Task: estimate the r²SCAN result for the (110) surface of orthorhombic LaPd [Cmcm] (outermost layer La, subsurface Pd).
Answer: surface energy σ 1.10 J/m2